Computed values

Q: What does N12 give for cubic Sr6SnO8 (space group Fm-3m)?
A: The hole mass (harmonic mean over directions) is 1.320 m_e, the shear modulus (Hill average) is 55.05 GPa, the Young's modulus (Hill average) is 137.5 GPa, the elastic constant C11 is 170.0 GPa and the elastic constant C12 is 51.63 GPa.

Q: What does GFN1-xTB (tight binding) give for rhombohedral SnSi5C6 (space group R3) (uniaxial [0001] strain of -3%)?
A: The hole mass (harmonic mean over directions) is 0.905 m_e, the energy relative to the unstrained cell is 13.67 meV/atom and the uniaxial stress, positive in tension is -12.62 GPa.

Q: What does r²SCAN give for cubic Ag3SO4F (space group P-43m) ((001) biaxial strain, ε = -3.6%)?
A: The hole mass (harmonic mean over directions) is 1.424 m_e, the energy relative to the unstrained cell is 5.188 meV/atom and the mean in-plane stress, positive in tension is -1.837 GPa.

Q: What does GGA-PBEsol give for rhombohedral LiZnSeH (space group R-3m)?
A: The hole mass (harmonic mean over directions) is 0.479 m_e.